Computed values

1. hexagonal AuIn intermetallic in P6₃/mmc, #194: r2SCAN shear modulus 11 GPa, Young's modulus 32 GPa
2. orthorhombic In₁₈MoN₂₀ (indium molybdenum nitride) in Pmn2₁, #31: HSE06 calculated band gap 0.97 eV
3. tetragonal CsAgTe (cesium silver telluride) in P4/nmm, #129: r2SCAN shear modulus 8 GPa, Young's modulus 21 GPa
4. orthorhombic ZnGeN2 in Pna21: G0W0 with spin-orbit coupling calculated band gap 3.40 eV; vs experimental value: band gap 3.4 eV (vapor-liquid-solid grown, photoluminescence)
5. LiRhZnGe in F-43m, (110) surface: r2SCAN adsorption energy of whole H2 in r2SCAN -0.06 eV
6. monoclinic RbLiBa₂Th₄CO₃F₁₂ in C2/m, #12: r²SCAN+rVV10 magnetic moment 0.00 μB per atom
7. rhombohedral Ca₂MgZnAs₂Se in R3m, #160: r2SCAN volume 23.2 Å³ per atom
8. monoclinic Ca₂B₂S₅ in C2/c, #15: HSE06 magnetic moment 0.00 μB per atom
9. monoclinic Ir (iridium) in C2/m, #12: r2SCAN mean surface energy of the equilibrium shape 1.97 J/m², share of the equilibrium shape on its main form of face 36 %, flatness of the equilibrium shape 1.48, elongation of the equilibrium shape 1.11, sphericity of the equilibrium shape 0.87, formation energy of a 5 nm particle 0.496 eV per atom
10. hexagonal Sc₅Al₃ intermetallic in P6₃/mcm, #193: r2SCAN density 2.89 g/cm³, energy above competing phases 66 meV/atom, cohesive energy 4.20 eV/atom, states at Fermi level 1.23 per eV per atom
11. Ti2Mo2SnC3 in P63/mmc, (0001) surface: r2SCAN surface energy 1.14 J/m²
12. (CO2)(TeF6)2 in C2/m: r²SCAN+rVV10 hole self-trapping energy 0.36 eV, depth of the self-trapped hole's level 1.22 eV